According to DFT (r2SCAN), Sr9H14O2 (space group P-3) has an E(VB) − E(VB−1) of 0.39 eV. At the DFT (r2SCAN) level, Ru-99 Mossbauer data on orthorhombic RuY3N (space group Cmcm) shows a chemical isomer shift of Ru relative to ruthenium metal of 0.01 mm/s, a Ru quadrupole coupling constant of -0.37 mm/s, a Ru-site V_zz of -4.82 ×10²¹ V/m² and an EFG asymmetry parameter η at the Ru site of 0.08.